First-principles data

[PET-OMAD-S+D3(BJ) (machine-learned potential)] WSeTe [P6₃mc]: E_form = -0.29 eV per atom
[PBE+D3(BJ)] Pt₂PBr [R3m]: E_form = -0.21 eV per atom
[MACE-MPA-0 (machine-learned potential)] Ir2PdNiSiGe3 [Pm]: E_form = -0.41 eV per atom
[SevenNet-l3i5 (machine-learned potential)] Ti₃CrFe₄S₈ [P-3m1] (remark: doubtful: it relaxed to a cell whose proportions differ from the given one's by over 8%): E_form = -0.73 eV per atom
[MACE-MPA-0 (machine-learned potential)] Ti₂IrNiSi₂ [P2₁/m]: E_form = -0.93 eV per atom
[PBE] WMoCo₆ [P-6m2]: E_form = -0.08 eV per atom
[PBEsol] Mg₃ZnCd₂S₃Se₃ [P31m]: E_form = -0.99 eV per atom
[PBE] Hf2Zr2WC5 [R-3m]: E_form = -0.76 eV per atom